DFT results

HfTi2PdNi3P4 [Pm, No. 6], +2% equibiaxial strain in (001) by optB88-vdW => electronic density of states near the Fermi level (within about 0.4 eV) 0.402 states/eV per atom
TiWAlC [P-3m1, No. 164] by DFT (r2SCAN) => calculated density 8.357 g/cm3, mean NN distance 2.276 Å, a-axis length 3.024 Å, unit-cell edge length c 13.58 Å, average distance from the W site to its 3 nearest neighbors 2.130 Å
NaBeAs [P63/mmc, No. 194], -1% equibiaxial strain in (10-10) by DFT (r2SCAN) => min. optical phonon freq. at Γ (imag. as negative) 70.10 cm⁻¹, mean clamped-ion dielectric constant 7.102, orientationally averaged refractive index in the long-wavelength limit 2.665
IrPdSi2 [Pmc21, No. 26] by DFT (r2SCAN) => calculated density 10.13 g/cm3, mean NN distance 2.414 Å, a-axis length 3.479 Å, b-axis lattice constant 6.112 Å, unit-cell edge length c 5.473 Å, average distance from the Ir site to its 10 nearest neighbors 2.635 Å
Pb2Hf2ZrO8 [C2/m], at 10 GPa by DFT-PBEsol => optical absorption threshold at 10 per micron 3.751 eV, R at 589 nm 17.61 %, n at 589 nm 2.446, k at 589 nm 0.000, n at 193 nm 2.433, k at 193 nm 1.553
Ni4AgPdSn8 [C2/m] by hybrid DFT (HSE06) => cell volume per atom 19.3 Å³/atom
Ru3PtNi2 [Pmma, No. 51] by SevenNet-0 (machine-learned potential) => formation energy 0.10 eV atom⁻¹
Ba2LaCr3O8 [P4/mmm, No. 123] by PBE+U => calculated k-mesh bandgap (can be wider than the actual bandgap, values under 0.1 eV given as 0) 0.00 eV
BaSr2Hg4 [Immm] by hybrid DFT (HSE06) => formation energy -0.54 eV atom⁻¹
CoIrAg14 [Cmmm] by MN15-L => electronic density of states near the Fermi level (within about 0.4 eV) 0.452 states/eV per atom, spin polarisation near the Fermi level -29.89 %, maximum spin magnetic moment on a single atom 2.210 μB
D024 TiPt3 [P63/mmc], +2% biaxial strain in the (0001) plane by hybrid DFT (HSE06) (remark: doubtful: the average over energy may be far from the value at the Fermi level itself, and can even change the other way) => electronic density of states near the Fermi level (within about 0.4 eV) 0.223 states/eV per atom
ZrCo7 [Fm-3m, No. 225] by DFT-PBEsol => bulk modulus B0 198 GPa
TiGa2F8 [C2/m, No. 12] by hybrid DFT (HSE06) => cell volume per atom 13.7 Å³/atom
Hf3Co4Al [R-3m] by rev-vdW-DF2 => total magnetic moment per atom 0.35 μ_B/atom
TaW2Pt [Fm-3m, No. 225] by BEEF-vdW => electronic density of states near the Fermi level (within about 0.2 eV) 1.307 states/eV per atom, average Fermi velocity 2.449 10⁵ m/s
TaCo5 [C2/m] by DFT-PBEsol => min. optical phonon freq. at Γ (imag. as negative) 136.3 cm⁻¹
Nb4Mn2Ir4NiPtAl4 [I-42m, No. 121] by MACE-MPA-0 (machine-learned potential) => G_Hill 73.35 GPa, Young's modulus E in the Hill approximation 198.1 GPa, c11 326.9 GPa, c12 140.8 GPa, c13 197.1 GPa, c33 264.4 GPa
B7As3Sb4 [R3, No. 146] by hybrid DFT (HSE06) => a-axis length 9.412 Å, unit-cell edge length c 8.718 Å, calculated density 5.866 g/cm3, mean NN distance 2.130 Å, minimum first-shell coordination distance d_min of Sb 2.214 Å, longest Sb–neighbour distance in the first coordination sphere 2.272 Å
Ta8Zn [I4/mmm, No. 139] by DFT-PBEsol => cell volume per atom 17.3 Å³/atom
Mg3Zn3Se4Te2 [P3m1, No. 156] by DFT (r2SCAN) => calculated band gap Eg 1.49 eV
Nb2V3Mo [R-3m] by HISS => cell volume per atom 15.2 Å³/atom
1T-Nb2CS2 [P-3m1], +0.75% shear strain between [1-100] and [0001] by r2SCAN+D3(BJ) => electronic density of states near the Fermi level (within about 0.2 eV) 0.288 states/eV per atom, strain energy per atom 0.068 meV per atom, shearing stress 0.160 GPa
TiV4Mo [F-43m, No. 216] by hybrid DFT (HSE06) => cell volume per atom 14.1 Å³/atom
Mo3S2Te4 [P3m1, No. 156], with the lattice vectors of Sn3S2Te4 by DFT (LDA) => electronic density of states near the Fermi level (within about 0.2 eV) 0.943 states/eV per atom, spin polarisation near the Fermi level 9.25 %, maximum spin magnetic moment on a single atom 1.781 μB